Simulation summary

## RhH(PF<sub>3</sub>)<sub>4</sub>/O<sub>2</sub> thermal ALD process for Rh on Rh(111), doses: 10 Pa for 2 s then 100 Pa for 10 s, with 5 s purges
a mean-field microkinetic model on optB88-vdW//rev-vdW-DF2 (worse than guessing on published processes) results
remark: this model missed its lab check; unlimited, CVD-like growth from an endless supply of gas
net Rh growth per cycle (100 °C): 4.0 atoms/nm²